First-principles data

## KSmP2S6 (P21)
r²SCAN results
number of electrons in occupied 3p states per K atom: 6.0
barycentre of the filled part of the K 3p band referenced to the valence band edge Ev: -12.42 eV
number of electrons in occupied 5d states per Sm atom: 1.7
number of electrons in occupied 3p states per P atom: 2.9
number of electrons in occupied 3p states per S atom: 4.6
barycentre of the filled part of the S 3p band referenced to the valence band edge Ev: -1.99 eV

## titanium tin phosphide (Ti5Sn2P2) (Cmce)
r²SCAN results
number of electrons in occupied 3p states per P atom: 3.7
barycentre of the filled part of the P 3p band referenced to the Fermi energy: -4.58 eV

## Cs2NaNiBr6 (P-3m1)
r2SCAN+U+rVV10 results
number of electrons in occupied 5p states per Cs atom: 6.0
barycentre of the filled part of the Cs 5p band referenced to the Fermi energy: -6.67 eV
number of electrons in occupied 3d states per Ni atom: 8.3
barycentre of the filled part of the Ni 3d band referenced to the Fermi energy: -3.48 eV
number of electrons in occupied 4p states per Br atom: 5.5
barycentre of the filled part of the Br 4p band referenced to the Fermi energy: -1.40 eV

## K2HgHCl5 (Cmc21)
r2SCAN+rVV10 results
number of electrons in occupied 3p states per Cl atom: 5.6
barycentre of the filled part of the Cl 3p band referenced to the valence band edge Ev: -1.47 eV

## K1 O8 Se2 Y1 (C2/m)
r²SCAN results
number of electrons in occupied 3p states per K atom: 6.0
barycentre of the filled part of the K 3p band referenced to the valence band edge Ev: -10.48 eV
number of electrons in occupied 4d states per Y atom: 1.1
barycentre of the filled part of the Y 4d band referenced to the valence band edge Ev: -3.08 eV
number of electrons in occupied 4p states per Se atom: 1.4
barycentre of the filled part of the Se 4p band referenced to the valence band edge Ev: -5.09 eV

## Er-Pt compound Er5Pt4 (Pnma)
r²SCAN results
number of electrons in occupied 5d states per Er atom: 2.0
barycentre of the filled part of the Er 5d band referenced to the Fermi energy: -2.92 eV
number of electrons in occupied 5d states per Pt atom: 9.0
barycentre of the filled part of the Pt 5d band referenced to the Fermi energy: -3.77 eV

## Na2 Po5 (C2/m)
r2SCAN+rVV10 results
number of electrons in occupied 6p states per Po atom: 4.3
barycentre of the filled part of the Po 6p band referenced to the Fermi energy: -2.30 eV

## Cl4 Cu3 O12 Te4 Yb2 (P-1)
r2SCAN+U+rVV10 results
number of electrons in occupied 5d states per Yb atom: 1.1
barycentre of the filled part of the Yb 5d band referenced to the valence band edge Ev: -3.57 eV
number of electrons in occupied 4f states per Yb atom: 13
barycentre of the filled part of the Yb 4f band referenced to the valence band edge Ev: -1.49 eV
number of electrons in occupied 3d states per Cu atom: 9.2
barycentre of the filled part of the Cu 3d band referenced to the valence band edge Ev: -3.33 eV

## Ru6Cu3Sb8 (P-3m1)
r²SCAN results
number of electrons in occupied 5p states per Sb atom: 3.2
barycentre of the filled part of the Sb 5p band referenced to the Fermi energy: -4.01 eV

## Nb-W-Fe compound Nb14WFe (Cmmm)
r²SCAN results
number of electrons in occupied 4d states per Nb atom: 4.2
barycentre of the filled part of the Nb 4d band referenced to the Fermi energy: -1.75 eV
number of electrons in occupied 5d states per W atom: 5.0
barycentre of the filled part of the W 5d band referenced to the Fermi energy: -2.00 eV
number of electrons in occupied 3d states per Fe atom: 6.7
barycentre of the filled part of the Fe 3d band referenced to the Fermi energy: -2.24 eV

## As1 S3 Ta3 (P6_3/m)
r²SCAN results
number of electrons in occupied 5d states per Ta atom: 4.0
barycentre of the filled part of the Ta 5d band referenced to the Fermi energy: -3.24 eV
number of electrons in occupied 4s states per As atom: 1.5
barycentre of the filled part of the As 4s band referenced to the Fermi energy: -12.17 eV
number of electrons in occupied 4p states per As atom: 3.7
barycentre of the filled part of the As 4p band referenced to the Fermi energy: -4.12 eV

## Ge3 Ni1 P4 (I-42m)
r²SCAN results
number of electrons in occupied 3d states per Ni atom: 8.9
barycentre of the filled part of the Ni 3d band referenced to the Fermi energy: -2.49 eV
number of electrons in occupied 4s states per Ge atom: 1.4
barycentre of the filled part of the Ge 4s band referenced to the Fermi energy: -10.36 eV
number of electrons in occupied 4p states per Ge atom: 2.4
number of electrons in occupied 3p states per P atom: 3.6

## uranium nickel boride (UNiB4) (I4/mmm)
r²SCAN results
number of electrons in occupied 2p states per B atom: 2.4
barycentre of the filled part of the B 2p band referenced to the Fermi energy: -4.86 eV

## zirconium manganese silicide (ZrMn4Si2) (P4_2/mnm)
r²SCAN results
number of electrons in occupied 4d states per Zr atom: 3.2
barycentre of the filled part of the Zr 4d band referenced to the Fermi energy: -2.30 eV
number of electrons in occupied 3d states per Mn atom: 5.8
barycentre of the filled part of the Mn 3d band referenced to the Fermi energy: -2.64 eV
number of electrons in occupied 3p states per Si atom: 3.3
barycentre of the filled part of the Si 3p band referenced to the Fermi energy: -3.61 eV

## As1 P1 (P-3m1)
r2SCAN+rVV10 results
number of electrons in occupied 4s states per As atom: 1.8
barycentre of the filled part of the As 4s band referenced to the Fermi energy: -11.33 eV
number of electrons in occupied 4p states per As atom: 3.1
barycentre of the filled part of the As 4p band referenced to the Fermi energy: -4.65 eV
number of electrons in occupied 3p states per P atom: 3.3
barycentre of the filled part of the P 3p band referenced to the Fermi energy: -4.34 eV

## BaAg8Zn4 (I4/mmm)
r²SCAN results
number of electrons in occupied 5p states per Ba atom: 6.0
barycentre of the filled part of the Ba 5p band referenced to the Fermi energy: -13.58 eV
number of electrons in occupied 4d states per Ag atom: 9.9
barycentre of the filled part of the Ag 4d band referenced to the Fermi energy: -5.00 eV
number of electrons in occupied 3d states per Zn atom: 10
barycentre of the filled part of the Zn 3d band referenced to the Fermi energy: -7.64 eV